First-principles data

compound & system & method & remark & result \\
\hline
a-InGaZnO4 at a low density of 5.53 g/cm³ & O atom (bonded to 3 In and 1 Zn; 3.86 Å from the defect) at interstitial H (charge -1; as a hydroxyl; nearest metals In at 2.6 Å, Ga at 2.6 Å, Ga at 3.1 Å, In at 3.3 Å and Ga at 3.4 Å) & LAK on r2SCAN geometries & such values missed their lab check; a learned potential made the glass; metals trap two of the electrons, and in HSE06 such forms are almost never as stable as charge +1 & nuclear quadrupole coupling constant C_Q of ¹⁷O 3.43 MHz \\
amorphous InZnO_x (In/Zn = 1/3) & O atom (bonded to 4 Zn; 3.33 Å from the defect) at an O vacancy (charge 0; the missing O was bonded to 1 In and 3 Zn; nearest metals Zn at 1.4 Å, Zn at 1.8 Å, In at 2.0 Å, Zn at 2.5 Å and Zn at 3.1 Å) & LAK on r2SCAN geometries & such values missed their lab check; a learned potential made the glass; the structure isn't a minimum in HSE06 & nuclear quadrupole coupling constant C_Q of ¹⁷O -2.25 MHz \\
amorphous 3:1:2 indium-gallium-zinc oxide & O atom (bonded to 3 In and 1 Zn; 3.32 Å from the defect) at interstitial H (charge -1; as H on metal; nearest metals In at 1.7 Å, Ga at 2.9 Å, In at 3.0 Å, In at 3.4 Å and In at 3.4 Å) & LAK on r2SCAN geometries & such values missed their lab check; a learned potential made the glass; usually not the lowest form at this charge & nuclear quadrupole coupling constant C_Q of ¹⁷O 2.16 MHz \\
amorphous GaZnO_x (Ga/Zn = 2/1) & O atom (bonded to 3 Ga; 2.83 Å from the defect) at an O vacancy holding two H (charge 0; as two H on metals; the missing O was bonded to 3 Ga; nearest metals Ga at 1.9 Å, Ga at 2.0 Å, Ga at 2.4 Å, Ga at 3.3 Å and Ga at 3.4 Å) & r²SCAN & such values missed their lab check; a learned potential made the glass & nuclear quadrupole coupling constant C_Q of ¹⁷O 5.99 MHz; EFG tensor asymmetry 0.33 \\
amorphous 2:1:1 indium-gallium-zinc oxide & O atom (bonded to 2 In and 1 Ga; 3.75 Å from the defect) at an O vacancy holding two H (charge +2; as one H on metal and a hydroxyl; the missing O was bonded to 1 In, 1 Ga and 2 Zn; nearest metals In at 1.8 Å, Zn at 2.0 Å, Zn at 2.2 Å, Ga at 2.4 Å and Zn at 3.6 Å) & HSE06 on r2SCAN geometries & such values missed their lab check; a learned potential made the glass & nuclear quadrupole coupling constant C_Q of ¹⁷O 6.03 MHz \\
amorphous InGaO_x (In/Ga = 2/1) & O atom (neighbours Ga at 1.86 Å (which has 4 O), In at 2.04 Å (5 O), In at 2.13 Å (6 O); 3.12 Å from the defect) at an O vacancy holding one H (charge -1; as H on metal; the missing O was bonded to 2 In and 1 Ga; nearest metals In at 1.8 Å, In at 2.2 Å, Ga at 2.9 Å, Ga at 3.2 Å and Ga at 3.2 Å) & r²SCAN & such values missed their lab check; a learned potential made the glass; it may ionize in a larger cell; metals trap two of the electrons, and in HSE06 such forms are almost never as stable as charge +1 & nuclear quadrupole coupling constant C_Q of ¹⁷O 5.38 MHz; EFG tensor asymmetry 0.75 \\
amorphous In-Ga-Zn oxide (In:Ga:Zn = 1:4:1) & O atom (bonded to 3 Ga; 3.47 Å from the defect) at an O vacancy holding one H (charge +1; as H on metal; the missing O was bonded to 1 In and 2 Ga; nearest metals Ga at 1.9 Å, In at 2.5 Å, Ga at 2.9 Å, Ga at 2.9 Å and Ga at 3.3 Å) & HSE06 on r2SCAN geometries & such values missed their lab check; a learned potential made the glass & nuclear quadrupole coupling constant C_Q of ¹⁷O 5.16 MHz \\
amorphous 5:1:6 indium-gallium-zinc oxide & O atom (bonded to 2 In and 2 Zn; 3.42 Å from the defect) at an O vacancy holding one H (charge -1; as H on metal; the missing O was bonded to 2 In and 2 Zn; nearest metals In at 1.6 Å, In at 1.9 Å, In at 2.5 Å, Zn at 2.5 Å and Zn at 2.8 Å) & r²SCAN & such values missed their lab check; a learned potential made the glass; it may ionize in a larger cell; metals trap two of the electrons, and in HSE06 such forms are almost never as stable as charge +1; includes a lasting rearrangement of the glass & nuclear quadrupole coupling constant C_Q of ¹⁷O 3.81 MHz; EFG tensor asymmetry 0.33 \\
amorphous 2:2:1 indium-gallium-zinc oxide & O atom (bonded to 1 In and 2 Ga at 1.82 to 2.12 Å), defect-free, quenched sample 5 & r²SCAN & such values missed their lab check; a learned potential made the glass & nuclear quadrupole coupling constant C_Q of ¹⁷O 4.45 MHz; EFG tensor asymmetry 0.79 \\
amorphous In-Ga-Zn oxide (In:Ga:Zn = 5:1:3) & O atom (bonded to 3 In; 2.97 Å from the defect) at an O vacancy (charge +2; the missing O was bonded to 3 In and 1 Zn; nearest metals In at 2.3 Å, In at 2.3 Å, Zn at 2.6 Å, In at 2.6 Å and In at 3.7 Å) & HSE06 on r2SCAN geometries & such values missed their lab check; a learned potential made the glass & nuclear quadrupole coupling constant C_Q of ¹⁷O 5.45 MHz \\
amorphous In-Ga-Zn oxide (In:Ga:Zn = 1:3:2) & O atom (bonded to 1 In, 2 Ga and 1 Zn at 1.94 to 2.09 Å), defect-free, quenched sample 7 & LAK on r2SCAN geometries & such values missed their lab check; a learned potential made the glass & nuclear quadrupole coupling constant C_Q of ¹⁷O 1.47 MHz \\
amorphous 1:1:2 indium-gallium-zinc oxide & O atom (bonded to 1 Ga and 3 Zn; 3.74 Å from the defect) at interstitial H (charge +1; as a hydroxyl; nearest metals Zn at 2.5 Å, Zn at 2.6 Å, In at 2.7 Å, In at 2.8 Å and Ga at 2.9 Å) & r²SCAN & such values missed their lab check; a learned potential made the glass; includes a lasting rearrangement of the glass & nuclear quadrupole coupling constant C_Q of ¹⁷O -2.67 MHz; EFG tensor asymmetry 0.61 \\
a-In2O3 & O atom (bonded to 4 In at 2.11 to 2.21 Å) (the lower in coupling of 2 such), defect-free, quenched sample 2 & r²SCAN & such values missed their lab check; a learned potential made the glass; the sign means little, as η is near 1 & nuclear quadrupole coupling constant C_Q of ¹⁷O 1.28 MHz; EFG tensor asymmetry 0.96 \\
amorphous 1:2:1 indium-gallium-zinc oxide & O atom (bonded to 1 In and 2 Ga; 3.81 Å from the defect) at interstitial H (charge +1; as a hydroxyl; nearest metals Zn at 2.4 Å, Ga at 2.4 Å, In at 2.4 Å, Ga at 2.8 Å and In at 2.8 Å) & LAK on r2SCAN geometries & such values missed their lab check; a learned potential made the glass & nuclear quadrupole coupling constant C_Q of ¹⁷O 4.94 MHz \\